First-principles data

reduced-density amorphous InGaZnO4 (ρ = 5.24 g cm⁻³), O atom (bonded to 3 In and 1 Ga; 2.72 Å from the defect) at an O vacancy holding one H (charge -1; as H on metal; the missing O was bonded to 1 In, 1 Ga and 1 Zn; nearest metals Ga at 1.8 Å, Zn at 2.1 Å, In at 2.3 Å, Zn at 2.9 Å and Zn at 3.2 Å) by DFT (r2SCAN) (remark: such values missed their lab check; a learned potential made the glass; it may ionize in a larger cell; metals trap two of the electrons, and in HSE06 such forms are almost never as stable as charge +1) => NQCC C_Q for ¹⁷O 3.73 MHz, electric field gradient asymmetry parameter 0.77